Calculated properties

With r2SCAN+SOC, we obtain for a neutral Zn monovacancy in HfRh₂Zn [P4/mmm, #123] (supercell size: 32 atoms) a density of states within about 0.4 eV of the Fermi level of 0.206 states/eV per atom.
Calculations on a neutral Ge-on-Ir antisite (10-fold site) in TiIrGe [P-62c] (36-atom cell, from the pure elements) with SCAN (remark: doubtful: it includes the strain energy of another functional's geometry) yield a defect formation energy of 2.31 eV.
With LDA, we obtain for Ta₄Mo₂C₅ [C2, #5] a density of states within about 0.4 eV of the Fermi level of 0.395 states/eV per atom.
With MACE-MPA-0+D3(BJ) (machine-learned potential), we obtain for a neutral Ga monovacancy (site 2 of 3) in In₅Ga₃Se₄S₄ [P3m1, #156] (48-atom supercell, elemental reference states) a defect formation energy of 2.85 eV.
Calculations on Ga substituting for Si (5-fold site) in La2Pt4SnSi3 [C222] (1 in 9) with MS-PBEl (remark: doubtful: it includes the strain energy of another functional's geometry) yield a substitution energy of 0.06 eV.
Calculations on a substitutional Cl impurity at the S site (site 2 of 2) in Cd₄S₃Se [C2/m, #12] (1 out of 12) with AM05 (remark: doubtful: it includes the strain energy of another functional's geometry) yield a substitution energy of -0.84 eV.
With MS0, we obtain for In₄GaAs₅(100) [I4̄, #82] (slab thickness = 9.5 Å) an electron affinity of 3.77 eV.
With HSE06, we obtain for a substitutional Ba impurity at the Ca site in CaYPd₄In₂ [P6̄m2, #187] (1 out of 4) a density of states within about 0.4 eV of the Fermi level of 0.417 states/eV per atom.
With r2SCAN, we obtain for Ag₂HgSnS₂Se₂ [P1, #1] a volume of 26.4 Å³ per atom.
Calculations on a substitutional Ge impurity at the Ni site in ilmenite NiTiO₃ (1 out of 8) with PBEsol (remark: not the ground state) yield a substitution energy of -0.92 eV.
Calculations on TiMoCu(100) [P4/nmm, #129] (slab thickness = 6.2 Å) with LDA yield a work function of 4.04 eV.
With PBEsol, we obtain for CeAgAs₂(100) [P4/nmm, #129] (slab thickness = 6.1 Å) a mean distance to the nearest neighbour of 2.738 Å, a distance between the film's outermost nuclei of 4.077 Å and a shortest distance between two atoms of 2.579 Å.